Computed values

With detailed balance with unit sticking on r2SCAN+rVV10//rev-vdW-DF2, we obtain for the surface species AlH2(Me-amd) on aluminum/ruthenium-terminated RuAl(110) (Me-amd: N,N'-dimethylacetamidinate) (remark: the same calculation in rev-vdW-DF2 missed its lab check on binding energies; the slab's lower magnetic state isn't used) a log10 of the desorption rate constant in s⁻¹ (200 °C) of -29.2, a log10 of the desorption rate constant in s⁻¹ (300 °C) of -21.1 and a log10 of the desorption rate constant in s⁻¹ (400 °C) of -15.5.
Calculations on an ordered monolayer of the carboxylic acid C11H5F17O2 (R-COOH → RCOO* + ½ H2, R = 1H,1H,2H,2H-perfluorodecyl) on bare (111)-oriented nickel surface (2.75 molecules per nm², 1 per cell) with optB88-vdW on rev-vdW-DF2 geometries (remark: not checked against measurements; noisy by about 0.05 eV) yield a work function of the uncoated surface of 5.38 eV.